DFT results

| formula | space group | method | shortest distance between two atoms [Å] |
|---|---|---|---|
| monoclinic HfTiSi$_2$ | P2$_1$/m, No. 11 | DFT-PBE | 2.423 |
| β-Ga$_2$O$_3$ | - | DFT (LDA) | 1.824 |
| monoclinic CoNiSi$_4$ | C2/m, No. 12 | DFT-PBE | 2.298 |
| monoclinic GaAl$_5$P$_2$As$_4$ | Cm, No. 8 | DFT-PBE | 2.395 |
| monoclinic Al$_5$P$_2$As$_3$ | Cm, No. 8 | DFT-PBEsol | 2.374 |
| AgAlSSe | Cc | DFT-PBE | 2.285 |
| PdCdO3 | Cc | DFT-PBEsol | 1.886 |
| monoclinic TaAs$_2$ | C2/m, No. 12 | DFT-PBE | 2.469 |
| monoclinic GaB$_2$N$_2$As | Cm, No. 8 | DFT (LDA) | 1.553 |
| monoclinic Si$_5$C$_2$Ge$_3$ | Cm, No. 8 | DFT-PBEsol | 1.919 |
| monoclinic TiTaGe$_2$Si$_2$ | C2, No. 5 | DFT-PBE | 2.581 |
| monoclinic CsAg$_3$S$_2$ | C2/m, No. 12 | DFT-PBEsol | 2.431 |
| GeSiN2O | P21 | DFT-PBEsol | 1.633 |
| monoclinic GaScO$_3$ | C2/m, No. 12 | DFT-PBE | 1.858 |
| Al2GeSiO7 | Cm | DFT-PBEsol | 1.593 |
| monoclinic Mn$_2$AlAs | P2$_1$, No. 4 | DFT-PBE | 2.346 |
| monoclinic In$_2$GaAl$_2$P$_5$ | Cm, No. 8 | DFT-PBEsol | 2.346 |
| monoclinic Au$_2$Ni$_3$Sn$_2$ | C2/m, No. 12 | DFT-PBE | 2.581 |
| monoclinic AuCuIn$_2$O$_4$ | C2/m, No. 12 | DFT-PBEsol | 1.860 |
| monoclinic Sn$_2$Si$_2$Ge$_3$C | Cm, No. 8 | DFT-PBE | 2.066 |
| monoclinic Ag$_2$In$_5$ | C2/m, No. 12 | DFT-PBEsol | 2.999 |
| monoclinic Nb$_2$W$_3$ | C2/m, No. 12 | DFT-PBEsol | 2.697 |
| monoclinic Ge$_2$BiSbTe$_5$ | Cm, No. 8 | DFT-PBEsol | 2.737 |
| monoclinic Cs$_6$InAs$_3$ | P2$_1$/m, No. 11 | DFT-PBE | 2.631 |